Calculated properties

RPBE + transition-state theory with r2SCAN vibrations run on CaSi2 (calcium disilicide) in R-3m, rhombohedral, off-stoichiometric, +0.2 at.% Ca (remark: the same calculation in r2SCAN missed its lab check on diffusion in compounds; a lower path may exist) finished: diffusion activation energy Q in the c direction at 300 °C for net transport of entire formula units (not tracer diffusion) = 4.95 eV, lg(D∥c/(cm²/s)) for net, non-tracer transport of complete formula units, T = 100 °C = -62.7, lg(D∥c/(cm²/s)) for net, non-tracer transport of complete formula units, T = 300 °C = -40.2, lg(D∥c/(cm²/s)) for net, non-tracer transport of complete formula units, T = 400 °C = -33.5
RPBE + transition-state theory with r2SCAN vibrations run on CaSi (calcium monosilicide) in Cmcm, orthorhombic, off-stoichiometric, +0.2 at.% Si (remark: the same calculation in r2SCAN missed its lab check on diffusion in compounds; a lower path may exist) finished: Ea(Df.u., ∥ b, 300 °C) for net transport of whole formula units, non-tracer = 1.37 eV, log10 of the mass-transport (not tracer) diffusion coefficient of whole formula units in cm²/s at 100 °C along the b axis = -22.1, log10 of the mass-transport (not tracer) diffusion coefficient of whole formula units in cm²/s at 300 °C along the b axis = -15.6, log10 of the mass-transport (not tracer) diffusion coefficient of whole formula units in cm²/s at 400 °C along the b axis = -13.8
r2SCAN + transition-state theory with r2SCAN vibrations run on Al3Cu2 in P-3m1, trigonal, stoichiometric composition (remark: this method missed its lab check on diffusion in compounds; a lower path may exist) finished: Ea(Df.u., ⊥ c, 300 °C) for net transport of whole formula units, non-tracer = 1.52 eV, common logarithm of the basal-plane net-transport diffusivity (not the tracer value) of whole formula units in cm²/s at 100 °C = -21.3, common logarithm of the basal-plane net-transport diffusivity (not the tracer value) of whole formula units in cm²/s at 300 °C = -14.2, common logarithm of the basal-plane net-transport diffusivity (not the tracer value) of whole formula units in cm²/s at 400 °C = -12.2, D0,⟂c(formula unit), net transport, not tracer = 0.1 cm²/s, ΔV* of the net-transport diffusivity of whole formula units (not tracer), in the basal plane = 1.00 atomic volumes
r2SCAN + transition-state theory with r2SCAN vibrations run on Os2Al3 in I4/mmm, stoichiometric crystal (remark: this method missed its lab check on diffusion in compounds; a lower path may exist; uses lower magnetic states in which it wasn't relaxed) finished: diffusion activation energy Q in the c direction at 300 °C for net transport of entire formula units (not tracer diffusion) = 5.84 eV, lg(D∥c/(cm²/s)) for net, non-tracer transport of complete formula units, T = 100 °C = -80.0, lg(D∥c/(cm²/s)) for net, non-tracer transport of complete formula units, T = 300 °C = -52.4, lg(D∥c/(cm²/s)) for net, non-tracer transport of complete formula units, T = 400 °C = -44.8, D0,c(formula unit), net transport, not tracer = 0.1 cm²/s, ΔV* of the net-transport diffusivity of whole formula units (not tracer), along c = 1.12 atomic volumes
PBEsol + transition-state theory with r2SCAN vibrations run on Ta2Si (ditantalum silicide) in I4/mcm, tetragonal, stoichiometric composition (remark: the same calculation in r2SCAN missed its lab check on diffusion in compounds; a lower path may exist) finished: diffusion activation energy Q in the c direction at 300 °C for net transport of entire formula units (not tracer diffusion) = 5.83 eV, lg(D∥c/(cm²/s)) for net, non-tracer transport of complete formula units, T = 100 °C = -79.1, lg(D∥c/(cm²/s)) for net, non-tracer transport of complete formula units, T = 300 °C = -51.7, lg(D∥c/(cm²/s)) for net, non-tracer transport of complete formula units, T = 400 °C = -44.1
r2SCAN + transition-state theory with r2SCAN vibrations run on Hf2Si (dihafnium silicide) in I4/mcm, tetragonal, off-stoichiometric, +0.2 at.% Hf (remark: this method missed its lab check on diffusion in compounds; a lower path may exist) finished: diffusion activation energy Q in the c direction at 300 °C for net transport of entire formula units (not tracer diffusion) = 2.57 eV, lg(D∥c/(cm²/s)) for net, non-tracer transport of complete formula units, T = 100 °C = -37.9, lg(D∥c/(cm²/s)) for net, non-tracer transport of complete formula units, T = 300 °C = -25.8, lg(D∥c/(cm²/s)) for net, non-tracer transport of complete formula units, T = 400 °C = -22.4, D0,c(formula unit), net transport, not tracer = 0.0007 cm²/s, ΔV* of the net-transport diffusivity of whole formula units (not tracer), along c = 0.32 atomic volumes
r2SCAN + transition-state theory with r2SCAN vibrations run on LuSi (lutetium monosilicide) in Cmcm, orthorhombic, off-stoichiometric, +0.2 at.% Lu (remark: this method missed its lab check on diffusion in compounds; a lower path may exist) finished: diffusion activation energy Q in the c direction at 300 °C for net transport of entire formula units (not tracer diffusion) = 2.33 eV, lg(D∥c/(cm²/s)) for net, non-tracer transport of complete formula units, T = 100 °C = -35.2, lg(D∥c/(cm²/s)) for net, non-tracer transport of complete formula units, T = 300 °C = -24.1, lg(D∥c/(cm²/s)) for net, non-tracer transport of complete formula units, T = 400 °C = -21.1, D0,c(formula unit), net transport, not tracer = 0.0003 cm²/s, ΔV* of the net-transport diffusivity of whole formula units (not tracer), along c = 0.35 atomic volumes
PBEsol + transition-state theory with r2SCAN vibrations run on Mo5Si3 (pentamolybdenum trisilicide) in I4/mcm, tetragonal, off-stoichiometric, +0.2 at.% Mo (remark: the same calculation in r2SCAN missed its lab check on diffusion in compounds; a lower path may exist) finished: Ea(Df.u., ⊥ c, 300 °C) for net transport of whole formula units, non-tracer = 5.32 eV, common logarithm of the basal-plane net-transport diffusivity (not the tracer value) of whole formula units in cm²/s at 100 °C = -72.1, common logarithm of the basal-plane net-transport diffusivity (not the tracer value) of whole formula units in cm²/s at 300 °C = -47.0, common logarithm of the basal-plane net-transport diffusivity (not the tracer value) of whole formula units in cm²/s at 400 °C = -40.1